Calculated properties

According to GGA-PBEsol, the band of the Si-O stretch of O bonded to Hf and Si (mixed with the Hf-O stretch of O bonded to Hf and Si; one mode per cell) at the reacting site before the step O-HfBr3* + H2O → O-HfBr2(OH)* + HBr (earlier: HfBr4 binds at O-H and loses Br as HBr) on α-cristobalite SiO2(101) slab bearing 4.9 single silanols (≡Si-OH) per square nanometer of surface (cell area 1.6 nm²) has an average length of the stretching bonds of 1.630 Å.